{"compound": "Cl substituting for Si at the (112)[1-10] symmetric tilt grain boundary in C11b WSi2", "system": "substituting on the most compressed Si site, one solute atom per 0.82 nm²", "method": "DFT-r2SCAN", "remark": "not checked against measurements", "segregation energy from a substitutional site in bulk WSi2 (negative if bound) [eV]": 0.17}
{"compound": "S substituting for Si at the coincidence interface of tetragonal WSi2(110) with N-terminated TiN(111)", "system": "substituting on the most open Si site, one solute atom per 0.71 nm², matched at 4:9 surface cells, rotated by 0.2°, TiN strained by 1.2% and 0.4%", "method": "DFT-r2SCAN", "remark": "not checked against measurements; an idealized interface, with no sites tried inside the TiN", "segregation energy from a substitutional site in bulk WSi2 (negative if bound) [eV]": -1.69}
{"compound": "S substituting for W at the coincidence interface of tetragonal WSi2(110) with Si-terminated 3C-SiC(111)", "system": "most open W site, solute density 1/0.71 nm⁻², coincidence cell 4:9, twist 0.2°, ε(SiC) = -1.7%, -2.5%", "method": "DFT-r2SCAN", "remark": "not checked against measurements; an idealized interface, with no sites tried inside the SiC; the solute relaxes over 1 Å off that site", "segregation energy from a substitutional site in bulk WSi2 (negative if bound) [eV]": -4.05}